Calculated properties

Q: What does r2SCAN+rVV10//rev-vdW-DF2 give for the Mo(NH2)Cl adsorbate on the mixed molybdenum/nitrogen termination of beta-Mo2N(001) (remark: the same calculation in rev-vdW-DF2 missed its lab check; the program warned about an electronic state)?
A: The E_f (vs. Mo(s), HCl(g), NH3(g), H2(g)) is -2.25 eV.

Q: What does PBEsol + Landauer transport give for interstitial B at the Σ7 (321)[-111] symmetric tilt grain boundary in CsCl-type RuAl (1.0 solute atoms per nm²) (remark: the same calculation in r2SCAN missed its lab check on pure metals' clean boundaries; may not be converged)?
A: The ΔγGB (specific resistance change from the clean GB) is 0.020 fΩ m², the specific resistance is 1.09 fΩ m², the mean electron reflectance is 59.9 % and the conductance per area from the Landauer formula is 0.5487 ×10¹⁵ S/m².

Q: What does r2SCAN ΔSCF on r2SCAN+rVV10 geometries give for a C atom (in C2H3O; bonded to O and C, and to Co of the surface) of reacted acetic acid (split into C2H3O (on Co and Si) and OH (on Si)) on adsorbate-free CoSi2(111) cut to expose an intact Si-Co-Si sandwich layer (surface coverage 0.91 nm⁻²) (remark: its lab check passed, but had no case like this; other products may be lower)?
A: The C 1s core-electron binding energy (CEBE) from EF on a scale anchored to one measured line is 285.15 eV.

Task: estimate the r2SCAN ΔSCF on r2SCAN+rVV10 geometries result for a surface W atom (bonded to 10 W, and to Cl and Hf of the adsorbate; level with the adsorbate-free surface's top heavy atom) beside reacted HfCp2Cl2 (split into C10H9ClHf (on W), H (on W) and Cl (on W)) on bare W(110) (coverage 0.88 per nm²) (remark: its lab check passed, but had no case like this; other products may be lower).
Answer: W 4f7/2 core-electron binding energy (CEBE) from EF on a scale anchored to one measured line 31.21 eV, W 4f7/2 binding energy shift relative to the substrate peak -0.18 eV, W 4f7/2 CLS in the initial-state approximation, relative to the substrate peak -0.05 eV and W 4f7/2 final-state shift vs. the substrate line -0.13 eV

Q: What does RPBE//rev-vdW-DF2 give for SiH2Cl(ads) → SiH2(ads) + Cl(ads) on C54-TiSi2(131) (Si/Ti termination, a < b < c) (remark: not checked against measurements)?
A: The ΔE of reaction with adsorbates at infinite separation is -0.85 eV.

Q: What does r2SCAN+rVV10 give for Al0.75Sc0.25N (wurtzite), Ga content 16.7% of cation sites ((0001) film, in-plane biaxial strain +1%, a single quasi-random Al28Sc12Ga8N48 configuration)?
A: The cell volume normalised by the number of cation sites is 23.01 Å³, the lattice constant ratio (c/a) is 1.534, the mean internal coordinate u is 0.3929 and the half the trace of the in-plane stress tensor (tensile positive) is 3.3 GPa.

Task: estimate the r²SCAN result for m-ZrO2 (P21/c) with 12.5 cat.% Si filling consecutive cation layers one by one along the polar phase's a axis (variable-cell relaxation to zero stress, Zr28Si4O64 supercell).
Answer: εr^S (static, mean) 19.7, smallest principal component of the clamped static dielectric tensor 16.0, intermediate principal low-frequency dielectric constant at constant strain, ionic plus electronic 20.9 and maximum principal value of the clamped static dielectric tensor (constant strain) 22.2

Q: What does r2SCAN ΔSCF on r2SCAN+rVV10 geometries give for an N atom (bonded to 2 C and Hf) of intact adsorbed HfCp(NMe2)3 on dehydrated a-SiO2 surface carrying free OH groups (1.4 per nm²) alongside strained, exposed Si atoms (surface coverage 0.69 nm⁻²) (remark: its lab check passed, but had no case like this; one small patch, and a learned potential made the glass; the surface is metastable, as it has a lower form; partly dissociated, with a bond stretched by over 18%)?
A: The N 1s BE (vs. E_vac of the adsorbate-free surface, one-point calibration to experiment) is 404.30 eV.

Task: estimate the ωB97X-D3(BJ) result for gaseous Mo(C2H4) (name: (ethylene)molybdenum).
Answer: r(Mo-C) (center to ligand) 2.103 Å

Task: estimate the r²SCAN result for the V_Al–B complex in Al3Sc in Pm-3m, no. 221 (B coordinated by 4 Al and 4 Sc) (remark: not checked against measurements).
Answer: binding energy of interstitial boron to the vacancy excluding ZPE (positive for attraction) 0.78 eV and vacancy trapping energy of interstitial boron with zero-point correction (positive when trapping is favorable) 0.85 eV

Task: estimate the r2SCAN + Boltzmann transport with a constant mean free path result for MoCoB in Pnma, no. 62 (relaxed using the r2SCAN functional, b the shortest axis and c the longest) (remark: this method missed its lab check; the bands' parts of the mean Hall coefficient nearly cancel, so unequal scattering could change even its sign).
Answer: 295 K ordinary Hall coeff. (low field, B along a, − for electrons, + for holes) 7.64 ×10⁻¹⁰ m³/C, weak-field ordinary Hall coefficient at 295 K with the magnetic field along the b axis 8.52 ×10⁻¹⁰ m³/C, ordinary weak-field Hall coefficient at 295 K with the field along the c axis (negative for electron-like carriers) -1.28 ×10⁻¹⁰ m³/C and orientationally averaged weak-field ordinary Hall coefficient at 295 K 4.96 ×10⁻¹⁰ m³/C

Task: estimate the rev-vdW-DF2 with HSE06 band edges result for a silicon interstitial in bixbyite In2O3 in Ia-3, no. 206 (atoms exchanged with reservoirs of the pure elements) (remark: a lower state may be missing; an unsure finite-size correction; not checked against measurements).
Answer: defect formation energy with EF halfway between the VBM and CBM -4.10 eV and stable charge state q at midgap EF 4 e

Task: estimate the HSE result for a near-interface carbon interstitial in SiO2/4H-SiC(1-100) (1.1 Å into the amorphous SiO2 from interface 1, bonded to 1 C + 1 O at charge +2, bonded to 1 O + 2 Si at charge -2) (remark: one site in one model; includes a wider rearrangement of the stack; this method missed its lab check).
Answer: thermodynamic transition level ε(0/-1) relative to the 4H-SiC valence band maximum 2.55 eV, 0/-1 transition level below the CBM of 4H-SiC 0.59 eV, (0/-1) charge transition level above the VBM of amorphous SiO2 4.72 eV and (0/-1) charge transition level below the CBM of amorphous SiO2 2.75 eV

Task: estimate the CCSD(T)//ωB97X-D3(BJ) result for the gas-phase dissociative ionization e⁻ + SeH(OtBu) → SeH + OtBu⁺ (rearranged) + 2 e⁻ (remark: not checked against measurements).
Answer: 0 K thermochemical threshold energy 8.19 eV

Q: What does r2SCAN+rVV10 give for the reaction 1/2 H2(g) → H(surface) on clean p(2×2)-reconstructed Si(100) surface with asymmetric (buckled) dimers after uptake of 8.5 H atoms/nm² (1.18 nm² supercell) (remark: this method missed its lab check on metals; a rebuilt layer, which a real surface needn't reach)?
A: The integral reaction energy at this coverage, averaged from zero coverage is -0.88 eV and the coverage-averaged reaction energy, 6.8 nm⁻² → this coverage is -0.10 eV.

Task: estimate the GGA-PBEsol result for the 8-formula-unit SrTiO3 perovskite supercell with 1 La substituted for Sr and 1 Sc for Ti (one quasi-random cell, stress-free, space group R3, pseudocubic axes a ≤ b ≤ c, single domain at 0 K and fixed strain) (remark: the same calculation in r2SCAN+rVV10 missed its lab check; seems to include a switch that may be irreversible; the cell is polar, so this may be a frozen ferroelectric's response; omits the quantum motion that keeps real SrTiO3 non-polar).
Answer: dielectric constant along c between fields of ±1 MV/cm 228, electric polarisation induced by a 1 MV/cm field in the less polarisable sense of the c axis 6.63 μC/cm2, stored energy density U for a 1 MV/cm field in the less polarizable sense of the c axis 3.02 J/cm³, induced dipole moment per unit volume at 1 MV/cm along +c or −c, whichever is dielectrically softer 33.54 μC/cm2 and electrostatic energy density stored under a field of 1 MV/cm applied in the softer sense of the c axis 13.82 J/cm³